Pt2In3 in P-3m1, Mo substituting for In (6-fold site), 1 in 18 by PBEsol -> near-Fermi-level density of states (DOS, window half-width ≈ 0.4 eV) 0.356 states/eV per atom, spin polarisation of the electronic states near the Fermi level 15.70 %, net spin magnetic moment per cell 2.512 μB, largest atomic spin magnetic moment 1.855 μB
intermetallic MoRu₅ in #187, W replacing Mo, W doping level: 16.7% by PBEsol -> near-Fermi-level density of states (DOS, window half-width ≈ 0.4 eV) 0.900 states/eV per atom
SrCuGe (strontium copper germanide) in #187 by PBEsol (remark: doubtful) -> near-Fermi-level density of states (DOS, window half-width ≈ 0.4 eV) 0.573 states/eV per atom
TaMoSe4 in Pmma by OFR2 -> near-Fermi-level density of states (DOS, window half-width ≈ 0.4 eV) 0.540 states/eV per atom
Sc4TiN4 in I4/m by r2SCAN -> near-Fermi-level density of states (DOS, window half-width ≈ 0.4 eV) 0.427 states/eV per atom
CaPt2ZnSi in P4/nmm, neutral Pt-on-Si antisite, 30-atom cell by HSE06 -> near-Fermi-level density of states (DOS, window half-width ≈ 0.4 eV) 0.345 states/eV per atom
SrAg6As2 in P4/mmm, neutral Sr vacancy, 36-atom cell by HSE06 -> near-Fermi-level density of states (DOS, window half-width ≈ 0.4 eV) 0.285 states/eV per atom
intermetallic ZrPtAl in #190, Ir replacing Pt (next to 6 Al and 3 Zr), 1 of 12 replaced by mBEEF -> near-Fermi-level density of states (DOS, window half-width ≈ 0.4 eV) 0.491 states/eV per atom